At the HSE06 on r2SCAN+rVV10 geometries level, Si,C-codoped wurtzite AlN with 8.33% of the cation sites occupied by Si and 8.33% of the anion sites by C (fully relaxed, one Al44Si4C4N44 SQS, lowest unconstrained polarization switching pathway found for 48 f.u.) (remark: not checked against measurements) shows a barrier height for polarization switching of 95.5 meV per formula unit.

At the DFT (PBEsol) level, o-Hf0.5Zr0.5O2 (Pca2₁, polar) ((101) film, in-plane biaxial strain +1%, a single quasi-random Hf16Zr16O64 configuration, best (lowest) unconstrained path found for reversing P in 32 f.u.) (remark: not checked against measurements; its saddle is one of uniform reversal) shows a barrier height for polarization switching of 52.4 meV per formula unit.

At the r2SCAN+rVV10 level, polar orthorhombic (Pca21) HfO2 with Y on 6.25% of the cation sites and compensating vacancies on 1.56% of the O sites, with the dopants filling adjacent cation planes in turn, normal to the polar phase's c axis (stress-free, Hf30Y2O63 cell, uniform polarization reversal with the polar and spacer layers swapping roles) (remark: not checked against measurements; another path to the same state is lower) shows a barrier height for polarization switching of 93.7 meV per formula unit.

According to r2SCAN+rVV10, polar orthorhombic (Pca21) Hf0.5Zr0.5O2 with Sr on 3.12% of the cation sites and compensating vacancies on 1.56% of the O sites ((111) epitaxial film, biaxial strain of +3%, alloy modelled by one Zr16Hf15SrO63 SQS, spatially uniform switching by oxygen transit through the metal planes, via Pbcm) (remark: not checked against measurements) has a barrier height for polarization switching of 161.3 meV per formula unit, a ΔE between final and initial polarization states, E_final − E_initial, with dopants kept on their original sites of -1.3 meV per formula unit, a ½ΔP on switching, c-axis component of 73.1 μC/cm2 and a Ps (⊥ film plane) of 41.0 μC/cm2.

According to DFT (r2SCAN), dysprosium-doped wurtzite AlN (25% of cation sites) (fully relaxed, one Al36Dy12N48 SQS, lowest unconstrained polarization switching pathway found for 48 f.u.) (remark: not checked against measurements) has a barrier height for polarization switching of 57.2 meV per formula unit.